Simulation summary

Task: estimate the SevenNet-0 (machine-learned potential) result for the neutral point defect V(Au) (site 3 of 4) in Au₇Cu [C2/m, no. 12] (24-atom host supercell, Au-rich regime).
Answer: E_f 0.43 eV

Q: What does PBE+D3(BJ) give for PdTaNbSe₆ [Cm, no. 8]?
A: The average volume per atom is 21.2 Å^3/atom.

Q: What does PBEsol give for Mg3H2Cl4 [I4/mmm]?
A: The enthalpy of formation is -1.21 eV/atom.

Task: estimate the revPBE result for VS₂O₈ [R3, no. 146].
Answer: largest single-site spin moment (m_max) 1.302 μB

Task: estimate the PBE result for Sn₂GeSi₃N₈ [Imm2, no. 44].
Answer: unit cell dimension a 5.894 angstrom, length of lattice vector b 5.948 angstrom and c 8.325 angstrom

Q: What does PBE give for cubic indium mononitride (remark: doubtful: it includes the strain energy of another functional's geometry)?
A: The enthalpy of formation is 0.01 eV/atom.
Experiment gives InN (P63mc) a formation enthalpy of -4.2 kcal/mol (298 K).

Q: What does PBEsol give for Mg₃HgSTe₃ [P3m1, no. 156]?
A: The unit cell dimension a is 4.454 angstrom, the c is 14.32 angstrom, the mass per unit volume is 4.646 g cm⁻³, the mean distance to the closest neighbouring atom is 2.659 angstrom and the shortest interatomic distance is 2.427 angstrom.

Task: estimate the PBEsol result for the (010) face of SrCuFeO₃ [Amm2, no. 38] (t_film = 5.9 Å).
Answer: work function Φ 3.76 eV

Q: What does r²SCAN give for Mg₃Cd₂Be₂ZnS₈ [P2, no. 3]?
A: The average nearest-neighbor distance around Zn (CN = 4) is 2.376 angstrom and the average nearest-neighbor distance around Be (CN = 4) is 2.160 angstrom.

Task: estimate the PBE+D3(BJ) result for a 2D sheet of Sb₄SSe₂Te₃ [Cm, no. 8] (thickness of 3 layers).
Answer: mean distance to the closest neighbouring atom 2.875 angstrom, thickness excluding van der Waals radii 26.72 angstrom and mean interlayer d-spacing 9.701 angstrom

Q: What does PBE give for the (001) face of cristobalite-type germanium(IV) oxide [P4₁2₁2, no. 92] (t_film = 9.1 Å)?
A: The theoretical lowest direct band-gap energy E_dir is 1.935 eV.
Measurements on bulk GeO2 (rutile, P42/mnm) find a band gap of 4.68 eV.

Q: What does PBEsol give for the (11-20) surface of BaSb2O6 [P-31m] (10.8 Å film)?
A: The CBM depth below vacuum is 4.89 eV.